- amorphous In-Ga-Zn oxide (In:Ga:Zn = 4:1:1), O atom (bonded to 3 In and 1 Ga; to 2 In and 1 Ga without the defect; 3.72 Å from the defect) at interstitial H (charge +1; as a hydroxyl; nearest metals In at 2.7 Å, In at 2.8 Å, In at 2.9 Å, In at 3.0 Å and In at 3.1 Å): HSE06 on r2SCAN geometries (remark: such values missed their lab check; a learned potential made the glass; includes a lasting rearrangement of the glass) quadrupole coupling C_Q of ¹⁷O 3.53 MHz
- low-density a-InGaZnO₄ (ρ = 5.53 g/cm³), O atom (bonded to 1 In and 2 Ga; 2.81 Å from the defect) at interstitial H (charge +1; as a hydroxyl; nearest metals Ga at 2.4 Å, In at 2.7 Å, Ga at 2.8 Å, Zn at 2.9 Å and Ga at 2.9 Å): r2SCAN meta-GGA (remark: such values missed their lab check; a learned potential made the glass) quadrupole coupling C_Q of ¹⁷O 3.86 MHz, field-gradient asymmetry η 0.65
- amorphous In-Zn oxide (In:Zn = 1:5), O atom (bonded to 1 In and 3 Zn; 3.94 Å from the defect) at interstitial H (charge -1; as a hydroxyl; nearest metals Zn at 2.3 Å, Zn at 2.3 Å, Zn at 2.6 Å, Zn at 2.7 Å and Zn at 2.9 Å): LAK on r2SCAN geometries (remark: such values missed their lab check; a learned potential made the glass; it may ionize in a larger cell; metals trap two of the electrons, and in HSE06 such forms are almost never as stable as charge +1) quadrupole coupling C_Q of ¹⁷O 2.57 MHz
- a-In–Ga–Zn–O with cation ratio In:Ga:Zn = 5:1:6, O atom (bonded to 1 In and 3 Zn; 3.33 Å from the defect) at an O vacancy holding one H (charge -1; as H on metal; the missing O was bonded to 1 In, 1 Ga and 1 Zn; nearest metals Ga at 1.6 Å, In at 2.2 Å, Zn at 2.9 Å, In at 3.3 Å and In at 3.5 Å): LAK on r2SCAN geometries (remark: such values missed their lab check; a learned potential made the glass; it may ionize in a larger cell; metals trap two of the electrons, and in HSE06 such forms are almost never as stable as charge +1) quadrupole coupling C_Q of ¹⁷O -1.32 MHz
- a-In–Ga–Zn–O with cation ratio In:Ga:Zn = 2:1:1, O atom (bonded to 4 In; 2.94 Å from the defect) at an O vacancy (charge 0; the missing O was bonded to 2 In and 2 Zn; nearest metals In at 1.3 Å, In at 1.8 Å, Zn at 2.3 Å, Zn at 2.7 Å and Ga at 3.5 Å): HSE06 on r2SCAN geometries (remark: such values missed their lab check; a learned potential made the glass; includes a lasting rearrangement of the glass) quadrupole coupling C_Q of ¹⁷O 2.27 MHz
- a-In–Ga–Zn–O with cation ratio In:Ga:Zn = 1:3:2, O atom (bonded to 1 In and 2 Ga at 1.84 to 2.16 Å), sample 4, generated by quenching, no defect introduced: LAK on r2SCAN geometries (remark: such values missed their lab check; a learned potential made the glass) quadrupole coupling C_Q of ¹⁷O 5.08 MHz
- a-In–Ga–Zn–O with cation ratio In:Ga:Zn = 1:1:2, O atom (bonded to 1 In, 1 Ga and 2 Zn; 2.89 Å from the defect) at an O vacancy holding one H (charge -1; as H on metal; the missing O was bonded to 1 In, 1 Ga and 2 Zn; nearest metals Zn at 2.1 Å, In at 2.3 Å, Zn at 2.3 Å, Ga at 2.5 Å and Ga at 3.4 Å): LAK on r2SCAN geometries (remark: such values missed their lab check; a learned potential made the glass; metals trap two of the electrons, and in HSE06 such forms are almost never as stable as charge +1; includes a lasting rearrangement of the glass) quadrupole coupling C_Q of ¹⁷O 3.64 MHz
- a-In–Ga–Zn–O with cation ratio In:Ga:Zn = 4:2:3, O atom (bonded to 2 In and 1 Ga; 3.21 Å from the defect) at an O vacancy (charge +2; the missing O was bonded to 1 In, 1 Ga and 1 Zn; nearest metals Zn at 2.0 Å, Ga at 2.5 Å, In at 2.5 Å, Zn at 3.2 Å and Ga at 3.6 Å): LAK on r2SCAN geometries (remark: such values missed their lab check; a learned potential made the glass) quadrupole coupling C_Q of ¹⁷O 3.97 MHz
- a-In–Ga–Zn–O with cation ratio In:Ga:Zn = 3:1:1, O atom (bonded to 2 In and 1 Ga; 2.94 Å from the defect) at an O vacancy (charge +2; the missing O was bonded to 4 In; nearest metals In at 2.4 Å, Ga at 2.4 Å, In at 2.6 Å, In at 2.7 Å and In at 2.7 Å): HSE06 on r2SCAN geometries (remark: such values missed their lab check; a learned potential made the glass; the structure isn't a minimum in HSE06) quadrupole coupling C_Q of ¹⁷O -3.54 MHz
- amorphous In-Zn-O with In:Zn = 2:1, O atom (bonded to 3 In and 1 Zn at 1.98 to 2.47 Å), sample 2, generated by quenching, no defect introduced: HSE06 on r2SCAN geometries (remark: such values missed their lab check; a learned potential made the glass) quadrupole coupling C_Q of ¹⁷O 1.19 MHz
- a-In–Ga–Zn–O with cation ratio In:Ga:Zn = 2:3:1, O atom (neighbours Ga at 1.87 Å (which has 4 O), In at 2.15 Å (5 O), In at 2.18 Å (6 O); 2.6 Å from the defect) at an O vacancy (charge +2; the missing O was bonded to 1 In and 2 Ga; nearest metals Ga at 2.2 Å, In at 2.3 Å, Ga at 2.4 Å, Ga at 3.4 Å and Zn at 3.5 Å): HSE06 on r2SCAN geometries (remark: such values missed their lab check; a learned potential made the glass) quadrupole coupling C_Q of ¹⁷O 5.21 MHz, field-gradient asymmetry η 0.76
- a-In–Ga–Zn–O with cation ratio In:Ga:Zn = 10:1:1, O atom (bonded to 3 In and 1 Zn; 2.68 Å from the defect) at interstitial H (charge -1; as a hydroxyl; nearest metals In at 2.5 Å, In at 2.8 Å, In at 2.8 Å, Ga at 2.8 Å and Zn at 2.9 Å): r2SCAN meta-GGA (remark: such values missed their lab check; a learned potential made the glass; it may ionize in a larger cell; metals trap two of the electrons, and in HSE06 such forms are almost never as stable as charge +1; includes a lasting rearrangement of the glass) quadrupole coupling C_Q of ¹⁷O 2.25 MHz, field-gradient asymmetry η 0.03
- a-In–Ga–Zn–O with cation ratio In:Ga:Zn = 5:1:3, O atom (bonded to 2 In and 1 Ga; 2.63 Å from the defect) at an O vacancy (charge +2; the missing O was bonded to 4 In; nearest metals In at 2.2 Å, In at 2.4 Å, In at 2.4 Å, In at 2.4 Å and Zn at 3.6 Å): HSE06 on r2SCAN geometries (remark: such values missed their lab check; a learned potential made the glass) quadrupole coupling C_Q of ¹⁷O 5.91 MHz
- a-In–Ga–Zn–O with cation ratio In:Ga:Zn = 2:2:1, O atom (neighbours Zn at 1.93 Å (which has 4 O), Zn at 1.96 Å (4 O), In at 2.05 Å (6 O); 2.9 Å from the defect) at interstitial H (charge -1; as H on metal; nearest metals In at 1.8 Å, Ga at 2.7 Å, In at 2.9 Å, Ga at 3.3 Å and Ga at 3.7 Å): LAK on r2SCAN geometries (remark: such values missed their lab check; a learned potential made the glass; usually not the lowest form at this charge; includes a lasting rearrangement of the glass) quadrupole coupling C_Q of ¹⁷O 4.22 MHz, field-gradient asymmetry η 0.40
- a-In–Ga–Zn–O with cation ratio In:Ga:Zn = 2:1:2, O atom (bonded to 3 In at 2.03 to 2.36 Å), sample 4, generated by quenching, no defect introduced: r2SCAN with semicore states (remark: such values missed their lab check; a learned potential made the glass) quadrupole coupling C_Q of ¹⁷O 5.00 MHz
- a-In–Ga–Zn–O with cation ratio In:Ga:Zn = 3:1:2, O atom (bonded to 1 In, 1 Ga and 2 Zn; 2.48 Å from the defect) at interstitial H (charge +1; as a hydroxyl; nearest metals Zn at 2.4 Å, In at 2.5 Å, Ga at 2.6 Å, Ga at 2.9 Å and In at 2.9 Å): LAK on r2SCAN geometries (remark: such values missed their lab check; a learned potential made the glass; includes a lasting rearrangement of the glass) quadrupole coupling C_Q of ¹⁷O 1.63 MHz
- amorphous form of Ga₂O₃, O atom (bonded to 3 Ga at 1.89 to 1.93 Å), sample 3, generated by quenching, no defect introduced: HSE06 on r2SCAN geometries (remark: such values missed their lab check; a learned potential made the glass) quadrupole coupling C_Q of ¹⁷O 6.27 MHz
- a-In–Ga–Zn–O with cation ratio In:Ga:Zn = 1:3:6, O atom (bonded to 2 Ga and 2 Zn at 1.90 to 2.21 Å), sample 4, generated by quenching, no defect introduced: r2SCAN meta-GGA (remark: such values missed their lab check; a learned potential made the glass) quadrupole coupling C_Q of ¹⁷O 4.19 MHz, field-gradient asymmetry η 0.67
- amorphous In-Zn-O with In:Zn = 1:1, O atom (bonded to 2 In and 2 Zn; 3.38 Å from the defect) at an O vacancy (charge +2; the missing O was bonded to 2 In and 1 Zn; nearest metals In at 2.1 Å, Zn at 2.2 Å, In at 2.3 Å, Zn at 2.9 Å and In at 2.9 Å): r2SCAN meta-GGA (remark: such values missed their lab check; a learned potential made the glass; the sign means little, as η is near 1) quadrupole coupling C_Q of ¹⁷O 1.97 MHz, field-gradient asymmetry η 0.99
- amorphous In-Zn oxide (In:Zn = 1:3), O atom (bonded to 2 In and 2 Zn; 3.28 Å from the defect) at an O vacancy holding one H (charge -1; as H on metal; the missing O was bonded to 1 In and 3 Zn; nearest metals In at 1.4 Å, Zn at 1.8 Å, Zn at 2.1 Å, Zn at 2.7 Å and Zn at 3.3 Å): HSE06 on r2SCAN geometries (remark: such values missed their lab check; a learned potential made the glass; it may ionize in a larger cell; metals trap two of the electrons, and in HSE06 such forms are almost never as stable as charge +1; the sign means little, as η is near 1) quadrupole coupling C_Q of ¹⁷O 2.56 MHz
- amorphous In-Ga-O with In:Ga = 3:1, O atom (bonded to 3 In; 3.74 Å from the defect) at interstitial H (charge -1; as a hydroxyl; nearest metals Ga at 2.5 Å, Ga at 2.5 Å, In at 2.5 Å, In at 2.6 Å and In at 2.7 Å): HSE06 on r2SCAN geometries (remark: such values missed their lab check; a learned potential made the glass; metals trap two of the electrons, and in HSE06 such forms are almost never as stable as charge +1) quadrupole coupling C_Q of ¹⁷O -3.59 MHz